Simulation summary

## amorphous Si<sub>40</sub>O<sub>40</sub>N<sub>18</sub>C<sub>10</sub>H<sub>14</sub> cell representing SiOCN with 11 at.% H, reaction Si-O + HBr → Si-Br + H-O of one molecule with one Si-O bond, for a single site chosen for its low-energy product, bond length 1.67 Å, the Si under attack bound to 3 O and 1 C and the departing O to 2 Si at 153° to that bond
PBE0-D3(BJ) on r2SCAN+rVV10 geometries results
remark: barely checked against measurements; the glass is a bond-switching model; probably about 0.2 eV too low, to judge by coupled cluster on molecules
transition-state energy (relative to the free gas and the empty glass): 0.94 eV
activation barrier (from the molecule's lowest state beside the bond): 1.56 eV

## hydrogenated amorphous silicon, with 10% H (modelled as H12Si108), reaction Si-H + CH3OH → Si-OCH3 + H2 of one molecule with one Si-H bond, at one 1.49 Å bond picked as typical, with the attacked Si bonded to 1 H and 3 Si, and the leaving H to 1 Si
r2SCAN+rVV10 results
remark: barely checked against measurements; a learned potential made the glass; some cells of the glass have a lower form; probably about 0.2 eV too low, to judge by coupled cluster on molecules
transition-state energy (relative to the free gas and the empty glass): 1.69 eV

## Si<sub>30</sub>C<sub>10</sub>O<sub>55</sub>H<sub>30</sub> supercell representing OSG (SiCOH) with 1 terminal methyl per 3 Si, reaction Si-CH3 + HBr → Si-Br + CH4 of one molecule with one Si-CH3 bond, for one 1.83 Å Si–C bond selected for low transition-state energy, attacked Si coordinated by 3 O and 1 C, leaving C by 3 H and 1 Si, at 110°, 110° and 112° to the breaking bond
PBE0-D3(BJ) on r2SCAN+rVV10 geometries results
remark: barely checked against measurements; the glass is a bond-switching model; probably about 0.2 eV too low, to judge by coupled cluster on molecules
transition-state energy (relative to the free gas and the empty glass): 1.45 eV
activation barrier (from the molecule's lowest state beside the bond): 1.70 eV

## β-Si<sub>3</sub>N<sub>4</sub>(0001) slab with 6.0 NH<sub>2</sub> and 6.0 NH surface sites per nm², reaction N-InMe2* + N2H4 → N-InMe(NHNH2)* + CH4 (co-reactant's ligand exchange; following N-H* + InMe3 → N-InMe2* + CH4; the grafted In is bonded to one N and two NH2 of the surface), periodic cell with a 1.50 nm² cross section
HSE06-D3(BJ)//r2SCAN+rVV10 results
remark: r2SCAN+rVV10 missed its lab check on barriers
transition-state energy (relative to the separated reactants): 0.83 eV
reverse barrier (from the adsorbed products): 1.49 eV

## CaMgSi<sub>2</sub>O<sub>6</sub> (amorphous), reaction Si-O + NH3 → Si-NH2 + H-O of one molecule with one Si-O bond, local geometry of one site picked for a low-energy final state: 1.65 Å bond from the attacked Si (4 O ligands) to the leaving O (bound to 1 Si and 2 Mg, angles to the bond 113° and 125°)
rev-vdW-DF2 on r2SCAN+rVV10 geometries results
remark: barely checked against measurements; a learned potential made the glass; probably about 0.2 eV too low, to judge by coupled cluster on molecules; the search is unsure in glasses with a metal
transition-state energy (relative to the free gas and the empty glass): 2.18 eV

## fluorinated bixbyite Y2O3(111), with 3.1 F per nm², ligand transfer F* + SiHCl(CH3)2 → Cl* + SiHF(CH3)2, which hands Cl to a top Y atom (originally bonded to 3 O and 3 F), 1.94 nm² cell
ωB97M-V//r2SCAN+rVV10 results
remark: r2SCAN+rVV10 missed its lab check on barriers
transition-state energy (relative to the separated reactants): 0.37 eV
reverse barrier (from the adsorbed products): 1.61 eV

## β-phase Ga<sub>2</sub>O<sub>3</sub>(010) surface after hydroxylation, with areal densities of 5.8 nm⁻² for terminal OH and 5.8 nm⁻² for bridging OH, reaction O-H* + In(NMe2)3 → O-In(NMe2)2* + HNMe2 (first ligand exchange), 1.37 nm² slab cell
ωB97M-V//r2SCAN+rVV10 results
remark: r2SCAN+rVV10 missed its lab check on barriers; a barrierless path may exist
transition-state energy (relative to the separated reactants): -1.71 eV
reverse barrier (from the adsorbed products): 0.03 eV

## Al<sub>3</sub>O<sub>3</sub>N (amorphous), reaction Al-O + NH3 → Al-NH2 + H-O of one molecule with one Al-O bond, for one typical Al–O bond of length 1.77 Å, Al bound to 3 O and 1 N, departing O bound to 3 Al, Al–O–Al angles of 112° and 114° to this bond
rev-vdW-DF2 on r2SCAN+rVV10 geometries results
remark: barely checked against measurements; a learned potential made the glass; other bonds change too; probably about 0.2 eV too low, to judge by coupled cluster on molecules; the search is unsure in glasses with a metal; the attacked bond doesn't fully break; a higher saddle may lie on the way
transition-state energy (relative to the free gas and the empty glass): 3.37 eV